First-principles data

The (001) surface of MgV10Cu7 [C2/m] was studied in RPBE, where its adsorption energy of H by RPBE equals -0.12 eV, its adsorption energy of OH by RPBE equals -0.86 eV and its adsorption energy of H less that of OH by RPBE equals 0.74 eV.

The (101̄0) surface of Hf₃TaMn₃Fe₅ [P3m1] was studied in RPBE, where its adsorption energy of H by RPBE equals -0.84 eV.

The (100) surface of Fe3Zn [Fm-3m] (slab: large) was studied in RPBE, where its adsorption energy of H by RPBE equals -0.38 eV, its adsorption energy of N by RPBE equals -0.22 eV and its adsorption energy of H less that of N by RPBE equals -0.17 eV.

The (110) surface of Zr₆Pd₁₆Al₇ [Fm3̄m] was studied in RPBE, where its adsorption energy of H by RPBE equals -0.76 eV.

The (10-10) surface of VNi5Ge3 [P63/mcm] (slab: large) was studied in RPBE, where its adsorption energy of H by RPBE equals -0.42 eV, its adsorption energy of S by RPBE equals -1.12 eV and its adsorption energy of H less that of S by RPBE equals 0.70 eV.

Within RPBE, the (001) surface of Mg2Ti2Ru [I4/mmm] (slab: large) is found to have an adsorption energy of H by RPBE of -0.03 eV, an adsorption energy of CO by RPBE of -1.51 eV and an adsorption energy of H less that of CO by RPBE of 1.48 eV.

The (101̄) surface of MnFe₃As₄ [Pm] (slab: large) was studied in RPBE, where its adsorption energy of H by RPBE equals -0.27 eV, its adsorption energy of S by RPBE equals -0.79 eV and its adsorption energy of H less that of S by RPBE equals 0.53 eV.

Within RPBE, the (011̄5) surface of Ag₂FeCrSe₄ [R3m] (slab: large) is found to have an adsorption energy of H by RPBE of 0.01 eV, an adsorption energy of CO by RPBE of -0.75 eV and an adsorption energy of H less that of CO by RPBE of 0.76 eV.

Within RPBE, the (021) surface of NaNi₂CoO₄ [Cmmm] is found to have an adsorption energy of H by RPBE of -0.10 eV.

Ta₅N₆ [C2/m] (slab: large) was studied in RPBE, where its adsorption energy of H by RPBE equals -0.17 eV.

The (103) surface of Na₃Sr₂TaO₆ [Fddd] was studied in RPBE, where its adsorption energy of H by RPBE equals 0.31 eV.

Within RPBE, the (0001) surface of 1T-RhTe₂ is found to have an adsorption energy of H by RPBE of 0.55 eV, an adsorption energy of CH3 by RPBE of 1.08 eV and an adsorption energy of H less that of CH3 by RPBE of -0.52 eV.

The (101) surface of Co₂GeSe [Pmn2₁] was studied in RPBE, where its adsorption energy of H by RPBE equals -0.13 eV.

Within RPBE, the (010) surface of LiRh₄In₅ [C2/m] is found to have an adsorption energy of H by RPBE of -0.22 eV.

The (001) surface of Tl13Sb5O2 [P-1] was studied in RPBE (remark: relaxed again to a c axis 13% longer than its try's), where its adsorption energy of H by RPBE equals 0.63 eV, its adsorption energy of OH by RPBE equals 0.47 eV and its adsorption energy of H less that of OH by RPBE equals 0.16 eV.

Within RPBE, the (100) surface of Lu₄BiSb₃ [Pm3̄m] (slab: large) is found to have an adsorption energy of H by RPBE of 0.83 eV, an adsorption energy of CO by RPBE of -0.53 eV and an adsorption energy of H less that of CO by RPBE of 1.35 eV.

The (001) surface of Zr₂Zn₃ [I4/mmm] (slab: large) was studied in RPBE, where its adsorption energy of H by RPBE equals -0.03 eV, its adsorption energy of OH by RPBE equals -0.14 eV and its adsorption energy of H less that of OH by RPBE equals 0.11 eV.

Within RPBE, the (102) surface of Ru₇RhGe₁₂ [P4̄] is found to have an adsorption energy of H by RPBE of -0.15 eV, an adsorption energy of S by RPBE of -0.78 eV and an adsorption energy of H less that of S by RPBE of 0.63 eV.

The (101) surface of RuP [Pnma] was studied in RPBE, where its adsorption energy of H by RPBE equals -0.28 eV.

The (20-1) surface of Nb3Ge5As [C2] was studied in RPBE, where its adsorption energy of H by RPBE equals -0.02 eV.

The (0001) surface of Li3Zr12O8N8 [R-3m] was studied in RPBE, where its adsorption energy of H by RPBE equals -0.20 eV.

Within RPBE, the (100) surface of Mg₂FeTi₃N₆ [Imma] (slab: large) (remark: relaxed again into space group C2/m) is found to have an adsorption energy of H by RPBE of -0.58 eV, an adsorption energy of OH by RPBE of -0.19 eV and an adsorption energy of H less that of OH by RPBE of -0.39 eV.

The (001) surface of LiMgFeCr₂VO₈ [C2/m] was studied in RPBE, where its adsorption energy of H by RPBE equals -0.35 eV, its adsorption energy of OH by RPBE equals -1.02 eV and its adsorption energy of H less that of OH by RPBE equals 0.67 eV.

Within RPBE, the (0001) surface of Pd₂Nb₅Mo₂N₆ [R3m] is found to have an adsorption energy of H by RPBE of -0.20 eV.

Within RPBE, the (103) surface of HfFe₂Si₂ [I4/mmm] (remark: relaxed again to a c axis 12% shorter than its try's) is found to have an adsorption energy of H by RPBE of -0.29 eV.

The (102) surface of chalcopyrite TlCuS₂ was studied in RPBE, where its adsorption energy of H by RPBE equals -0.42 eV.

Within RPBE, the (112) surface of TiPt6Zn [P4/mmm] is found to have an adsorption energy of H by RPBE of -0.55 eV, an adsorption energy of OH by RPBE of -0.55 eV and an adsorption energy of H less that of OH by RPBE of 0.00 eV.

Within RPBE, the (001) surface of Zr2W7Cu3 [P4/mmm] (slab: large) is found to have an adsorption energy of H by RPBE of -0.35 eV, an adsorption energy of N by RPBE of -0.86 eV and an adsorption energy of H less that of N by RPBE of 0.51 eV.

The (151) surface of Pt₃Cu₆Ge [Cmmm] was studied in RPBE, where its adsorption energy of H by RPBE equals -0.34 eV.

The (201) surface of Ti₂In₅ [P4/mbm] (slab: large) was studied in RPBE, where its adsorption energy of H by RPBE equals -0.09 eV.

Within RPBE, the (100) surface of Ag₂In₈As₇Te₃ [Cm] is found to have an adsorption energy of H by RPBE of -0.05 eV, an adsorption energy of Cl by RPBE of -0.20 eV and an adsorption energy of H less that of Cl by RPBE of 0.14 eV.

The (0001) surface of Pt2Nb14N13 [R-3m] (slab: large) was studied in RPBE, where its adsorption energy of H by RPBE equals -0.03 eV, its adsorption energy of OH by RPBE equals 0.52 eV and its adsorption energy of H less that of OH by RPBE equals -0.55 eV.